First-principles data

| Compound | Symmetry | Functional | Elongation of the equilibrium shape | Flatness of the equilibrium shape | Share of the equilibrium shape on its main form of face [%] | Mean surface energy of the equilibrium shape [J/m²] | Formation energy of a 5 nm particle [eV per atom] | Sphericity of the equilibrium shape |
|---|---|---|---|---|---|---|---|---|
| Cu1 La2 Si2 | C2/m | r2SCAN | 1.13 | 1.187 | 30 | 0.94 | -0.523 | 0.90 |
| Y3Pt | Pnma | r2SCAN | 1.07 | 1.042 | 23 | 1.12 | -0.514 | 0.97 |
| rhombohedral aluminum carbide | - | r²SCAN+rVV10 | 1 | 1.19 | 59 | 1.676 | -0.055 | 0.85 |
| N3 Zr4 | C2/m | r2SCAN | 1 | 1.03 | 63 | 1.67 | -1.497 | 0.83 |
| Ir1 Mn1 Zr1 | Imma | r2SCAN | 1.01 | 1.06 | 28 | 2.231 | -0.426 | 0.97 |
| Hf2 N1 Zr1 | Cmmm | r2SCAN | 1.01 | 1.12 | 18 | 2.191 | -0.740 | 0.96 |
| Ba1 Cr2 O4 | Pmmn | r2SCAN | 1.03 | 1.058 | 33 | 1.15 | -2.505 | 0.92 |
| Sn3 Zr5 | P6_3/mcm | r2SCAN | 1 | 1.08 | 32 | 1.612 | -0.348 | 0.96 |
| h-ZrRuAs | - | r2SCAN | 1 | 1.07 | 74 | 1.53 | -0.742 | 0.92 |
| fcc rhodium | - | r2SCAN | 1 | 1 | 57 | 2.43 | 0.265 | 0.94 |
| BiZn2VO6 | P-1 | r2SCAN | 1.16 | 1.083 | 26 | 0.60 | -1.855 | 0.88 |
| Gd5 O12 Ru2 | C2/m | r2SCAN | 1.19 | 1.14 | 51 | 1.18 | -2.791 | 0.87 |